Compound & Symmetry & Functional & r²SCAN energy gap without spin-orbit interaction [eV] \\
\hline
Cs2PoI6 & Fm-3m & DFT (r2SCAN) & 1.71 \\
starkeyite (MgSO4·4H2O) & - & DFT (r2SCAN) & 6.19 \\
Ba6Te3Se2S & C2/m & DFT (r2SCAN) & 1.98 \\
BaCaZr2O6 & Cmmm & DFT (r2SCAN) & 3.71 \\
Ba(ClO4)2·3H2O & P63/m & DFT (r2SCAN) & 6.44 \\
Sr2ZrSnO6 & Fm-3m & DFT (r2SCAN) & 5.01 \\
Li2CdZrSe4 & P2/m & DFT (r2SCAN) & 0.73 \\
Cu2HgS & I-42d & DFT (r2SCAN) & 0.93 \\
Ba2Sc2O5 & Ima2 & DFT (r2SCAN) & 3.22 \\
CaWO4·2H2O & C2/c & DFT (r2SCAN) & 5.51 \\
Li2ThAs2 & P-3m1 & DFT (r2SCAN) & 1.41 \\
KTlCdSe2 & C2/m & DFT (r2SCAN) & 1.59 \\